At the vdW-DF2 level, a (11-20)-oriented surface of Cd2S2TeZn (P3m1) (slab thickness = 10.4 Å) (remark: doubtful: it includes the strain energy of another functional's geometry) shows a γ_surf of 0.16 J/m². According to DFT-PBEsol, the (10-10) surface of Cs3Cl2Br (P-3m1) (12.8 Å film) has a VBM depth below vacuum of 5.11 eV. At the r2SCAN+SOC level, a neutral Ru-on-Hf antisite in Hf4Ru7Ge6 (Im-3m) (34-atom cell) shows a DOS within ~0.4 eV of EF of 0.612 states/eV per atom. At the hybrid DFT (HSE06) level, a neutral Tl vacancy (VTl) in Cu2HfSe4Tl2 (C2/m) (27 atoms/cell) (remark: doubtful: the run may have ended in a false, metastable or unconverged electronic or spin state) shows a calculated largest spacing between adjacent energy levels near the Fermi level of 0.831 eV and a calculated HOMO-LUMO gap of 0.000 eV. According to rVV10, AsBi3Cl4Te4 (Cm) has a calculated band gap of 0.76 eV. According to DFT-PBEsol, Mo2Si (P-31m) has a calculated band gap of 0.00 eV. According to mBEEF, a (100)-cut slab of Ni2YZn4 (~10 Å thick, indexed on the ordered crystal's axes) has a DOS within ~0.2 eV of EF of 0.502 states/eV per atom. According to r2SCAN+rVV10, an isolated sheet of CoPS3 (C2/m) (1 monolayer) (remark: doubtful: the cells may differ in a second way, such as a distortion that only some of them made, so their differences needn't come from the stated change) has a calculated band gap of 0.00 eV. According to r2SCAN+rVV10, the (001) surface of CrAl8 (I4/mmm) (5.9 Å film) has a calculated band gap of 0.00 eV. At the DFT (r2SCAN) level, a Cu atom occupying a Ni lattice site (CuNi) (site 3 of 4) in CaNi8Y3 (Cm) (1 out of 24) shows a DOS within ~0.4 eV of EF of 0.722 states/eV per atom. According to DFT (r2SCAN), CdHgMg2Se3Te (P1) has an electron effective mass m* of 0.16 m_0. According to DFT (r2SCAN), a Hf atom occupying a Zr lattice site (HfZr) in Ir3PtSi4Zr2 (C222) (1 out of 6) has a substitution energy E_sub of 0.46 eV. At the PBEsol+U level, Cr4MgMnSe8 (I-4m2) shows a maximum site-projected spin moment of 4.462 Bohr magnetons. According to DFT-PBEsol, a Hf atom occupying a Ti lattice site (HfTi) in Al3RhRu3Ti (P4mm) (1 out of 4) has a substitution energy E_sub of 0.32 eV. At the DFT (LDA) level, a S atom occupying a P lattice site (SP) (site 1 of 3) in Ca2Ir3P4Rh (C222) (1 out of 12) (remark: doubtful: it includes the strain energy of another functional's geometry) shows a substitution energy E_sub of 0.41 eV. At the DFT (LDA) level, a Zr atom occupying a Lu lattice site (ZrLu) in B2Co3Lu (P6/mmm) (1 out of 6) shows a DOS within ~0.4 eV of EF of 0.578 states/eV per atom.